Computed values

When ZnSi (R-3m) (lattice parameters set to ZnAl values) is calculated with BEEF-vdW (remark: doubtful), the mean Fermi velocity ⟨vF⟩ is 10.58 10⁵ m/s.